First-principles data

Crystal & Space group & Functional & Result \\
\hline
MgLaPd2 & R-3m & PET-MAD-S 1.6 (machine-learned potential) & Hill shear modulus 25.89 GPa; VRH Young's modulus 68.13 GPa; elastic constant C11 102.0 GPa; elastic constant C12 44.84 GPa; elastic constant C13 42.77 GPa; elastic constant C33 90.73 GPa \\
MgYNO & Pca21 & r2SCAN meta-GGA & Hill shear modulus 82.31 GPa; VRH Young's modulus 202.7 GPa; VRH Poisson's ratio 0.231; polycrystalline longitudinal sound velocity 7.155 km s⁻¹; isotropic aggregate V_S 4.231 km s⁻¹ \\
ZrPd2Cu & I4/mmm & SevenNet-l3i5 (machine-learned potential) & Hill shear modulus 43.38 GPa; VRH Young's modulus 119.0 GPa; elastic constant C11 178.6 GPa; elastic constant C12 133.4 GPa; elastic constant C13 137.3 GPa; elastic constant C33 228.1 GPa \\
Ga3NP2 & P3m1 & r2SCAN meta-GGA & Hill shear modulus 58.43 GPa; VRH Young's modulus 147.5 GPa; elastic constant C11 180.5 GPa; elastic constant C12 67.57 GPa; elastic constant C13 51.41 GPa; elastic constant C33 232.7 GPa \\